Simulation summary

* BaSm2O4 (space group Pnma): r²SCAN (remark: 4f levels left out) theoretical band gap 3.67 eV
* Li2HfWO6 (space group R3): HSE theoretical least direct gap 4.74 eV, theoretical band gap with spin-orbit coupling 4.53 eV
* SrS3O10 (space group P1): r2SCAN+rVV10 magnetic moment 0.00 μB/atom
* Ho3In5 (space group Cmcm): r²SCAN (remark: 4f moments left out) magnetic moment 0.00 μB/atom
* LiCoP (space group P4/nmm): r²SCAN volume 13.1 Å³/atom
* YCuAsI (space group P-3m1): HSE theoretical least direct gap 2.18 eV, density 5.35 g/cm³, energy above competing phases -6 meV/atom
* GaGe3HTe4 (space group P3m1): r2SCAN+D4 magnetic moment 0.00 μB/atom
* BaIrIn4 (space group Pmma): r²SCAN width of the hyperbolic range of photon energy 0.00 eV, chroma C* 4, lightness L* 81, redness a* 0.00, yellowness b* 4, least plasma energy over polarisations 2.76 eV
* CsK2P (space group Fm-3m): r2SCAN+rVV10 density 3.09 g/cm³, energy above competing phases 1 meV/atom, cohesive energy 1.90 eV/atom
* LaRhSi2B (space group I4mm): r²SCAN formation energy -0.57 eV/atom
* La2ZnSnO6 (space group R-3): r²SCAN formation energy -2.76 eV/atom
* PrRh3Si2 (space group Imma): r2SCAN+rVV10 volume 16.1 Å³/atom